First-principles data

| crystal | symmetry | method | density of states N(E) averaged over approximately E_F ± 0.2 eV [states/eV per atom] |
|---|---|---|---|
| NbRu3Al2 | Cmmm | DFT-PBE | 0.355 |